We ran rev-vdW-DF2 on the dissociation of adsorbed AlClF2 into adsorbed AlClF and F on the Al/Ru-terminated RuAl(110) surface and found that its stretched Al-F bond length in the TS geometry (bond breaking) is 2.97 angstrom, its absolute value of the transition-state imaginary frequency, frozen slab is 15 1/cm, its net atomic Bader charges summed over the adsorbate in the transition state is -0.34 e and its ZPE correction to the forward barrier is -0.02 eV.